Calculated properties

Within rev-vdW-DF2, the reaction Zr(CH3)Cp2* → ZrCp2* + CH3* on Al-terminated D023-ZrAl3(110) is found to have a d_TS(Zr-C), breaking bond of 3.12 Å, a magnitude of the imaginary frequency at the transition state in the rigid-slab approximation of 28 cm-1, a total net Bader charge of the adsorbed species in the TS geometry of -0.27 e and a ZPE difference between transition state and initial state of -0.03 eV.